Computed values

Calculations on the Mo adatom on B/Mo(110) at a precoverage of 23.2 B per nm² (A = 1.12 nm²) with optB88-vdW//rev-vdW-DF2 (remark: the same calculation in rev-vdW-DF2 missed its lab check on clean surfaces) yield a formation energy relative to Mo(s) of -0.48 eV and a change in E_ads with respect to the pristine surface (positive = less strongly bound) of -1.51 eV.
With rev-vdW-DF2, we obtain for CH2C(O)CHC(CH2)O adsorbed on Ru(0001) with an O precoverage of 3.9 nm⁻² (A = 1.02 nm²) (remark: this method missed its lab check on clean surfaces) an energy of formation from CH4(g), H2O(g) and H2(g) of 4.07 eV and a change in E_ads with respect to the pristine surface (positive = less strongly bound) of 0.43 eV.